Task: estimate the LAK on r2SCAN geometries result for an O atom (bonded to 3 Ga; 3.61 Å from the defect) at an O vacancy (charge +2; the missing O was bonded to 2 Ga and 1 Zn; nearest metals Zn at 2.2 Å, Ga at 2.7 Å, Ga at 3.3 Å, Ga at 3.5 Å and Zn at 3.5 Å) in amorphous Ga-Zn oxide (Ga:Zn = 2:1) (remark: such values missed their lab check; a learned potential made the glass).
Answer: nuclear quadrupole coupling constant C_Q of ¹⁷O 5.65 MHz

Task: estimate the PBEsol ΔSCF on r2SCAN+rVV10 geometries result for a surface O atom (bonded to 2 Zr, and to Zr of the adsorbate; 0.3 Å below the adsorbate-free surface's top heavy atom) beside the adsorbed product of the step O-H* + ZrBr4 → O-ZrBr3* + HBr on hydroxylated (1̄11) surface of monoclinic ZrO₂ with 4.5 bridging OH groups per nm² (coverage 0.75 per nm²) (remark: its lab check passed, but had no case like this; the product may have lower forms).
Answer: O 1s BE (vs. E_vac of the adsorbate-free surface, one-point calibration to experiment) 534.57 eV and O 1s core-level shift with respect to the substrate line -0.26 eV